Formula  Symmetry  System  Theory  Result
HfPt2Se5Te  P3m1  -1.6% biaxial strain in the (0001) plane  vdW-DF3-opt2  mean density of states in a window of roughly ±0.2 eV centred on EF 0.176 states/eV per atom; energy difference ΔE with respect to the unstrained lattice 5.286 meV atom⁻¹; avg. in-plane stress (+ = tension) -2.231 GPa
B11 TiAg  P4/nmm  -  PBEsol  mean density of states in a window of roughly ±0.2 eV centred on EF 0.464 states/eV per atom; average Fermi velocity 3.967 10⁵ m/s
Al7Pt  P-1  -  SCAN  mean density of states in a window of roughly ±0.2 eV centred on EF 0.317 states/eV per atom
In3Au  Pmm2  -  PBEsol  mean density of states in a window of roughly ±0.2 eV centred on EF 0.427 states/eV per atom; average Fermi velocity 12.43 10⁵ m/s; VRH shear modulus G 5.79 GPa; Young's modulus (Voigt–Reuss–Hill average) 16.82 GPa; free-carrier plasma energy averaged over all directions 9.743 eV; direction-averaged resistivity scaling figure of merit (ρ0λ) 7.199 10⁻¹⁶ Ω m²
InTiHf  P4/nmm  -  PBEsol  mean density of states in a window of roughly ±0.2 eV centred on EF 0.933 states/eV per atom; C11 120.5 GPa; C12 96.16 GPa; C13 52.46 GPa; C33 218.8 GPa; C44 -13.18 GPa
rubidium ozonide (RbO3)  P21  -  optB86b-vdW  mean density of states in a window of roughly ±0.2 eV centred on EF 0.883 states/eV per atom
rhombohedral bismuth  -  +3% [1-100] uniaxial strain  r2SCAN  mean density of states in a window of roughly ±0.2 eV centred on EF 0.074 states/eV per atom; energy difference ΔE with respect to the unstrained lattice 4.576 meV atom⁻¹; uniaxial stress (tension positive) 0.839 GPa
TaB3  C2/m  cell parameters taken from VB3  r2SCAN+rVV10  mean density of states in a window of roughly ±0.2 eV centred on EF 0.085 states/eV per atom
zirconium monosulfide (ZrS)  P4/nmm  -1.6% (110) biaxial strain  PBEsol  mean density of states in a window of roughly ±0.2 eV centred on EF 0.633 states/eV per atom; energy difference ΔE with respect to the unstrained lattice 10.25 meV atom⁻¹; avg. in-plane stress (+ = tension) -6.261 GPa
Bi2CoO6  P-31m  -  r2SCAN+rVV10  mean density of states in a window of roughly ±0.2 eV centred on EF 0.266 states/eV per atom; DOS spin polarization near EF -93.60 %; highest spin magnetic moment among all atomic sites 2.705 Bohr magnetons
InScSe2  P63/mmc  cell parameters taken from ScInS2  vdW-DF-cx  mean density of states in a window of roughly ±0.2 eV centred on EF 0.154 states/eV per atom
B19 RhMo  -  -  PBEsol  mean density of states in a window of roughly ±0.2 eV centred on EF 0.772 states/eV per atom; average Fermi velocity 5.218 10⁵ m/s
B2 rhodium aluminide  -  -  AM05+SOC  mean density of states in a window of roughly ±0.2 eV centred on EF 0.298 states/eV per atom; average Fermi velocity 5.369 10⁵ m/s
Hf6CNO  P312  -4.5% [1-100] uniaxial strain  LDA  mean density of states in a window of roughly ±0.2 eV centred on EF 0.701 states/eV per atom
ZnPt3CaSr  R3m  -  WC  mean density of states in a window of roughly ±0.2 eV centred on EF 0.289 states/eV per atom
LaCoAl5  P4/mmm  at 1.5 GPa  M11-L  mean density of states in a window of roughly ±0.2 eV centred on EF 0.267 states/eV per atom
Fe2TbB2  I4/mmm  -  PBEsol  mean density of states in a window of roughly ±0.2 eV centred on EF 1.679 states/eV per atom; DOS spin polarization near EF -70.22 %; highest spin magnetic moment among all atomic sites 5.978 Bohr magnetons
Cu2RhMg3  P-3m1  -  HISS  mean density of states in a window of roughly ±0.2 eV centred on EF 0.317 states/eV per atom
NbGa3  I4/mmm  +1.6% uniaxial strain along [001], other dimensions held  LDA  mean density of states in a window of roughly ±0.2 eV centred on EF 0.176 states/eV per atom; average Fermi velocity 3.404 10⁵ m/s
Pb2Si3  C2/m  -  r2SCAN  mean density of states in a window of roughly ±0.2 eV centred on EF 0.067 states/eV per atom
InCuPdHf  F-43m  -  mBEEF  mean density of states in a window of roughly ±0.2 eV centred on EF 0.361 states/eV per atom; average Fermi velocity 5.421 10⁵ m/s
AlGaNi2  P63/mmc  -  SCAN  mean density of states in a window of roughly ±0.2 eV centred on EF 0.431 states/eV per atom
ZnNi4La  Cmmm  -  r2SCAN  mean density of states in a window of roughly ±0.2 eV centred on EF 0.625 states/eV per atom
HfMnAu4  P4/mmm  at 8 GPa  PBEsol  mean density of states in a window of roughly ±0.2 eV centred on EF 0.430 states/eV per atom; DOS spin polarization near EF 15.44 %; highest spin magnetic moment among all atomic sites 3.900 Bohr magnetons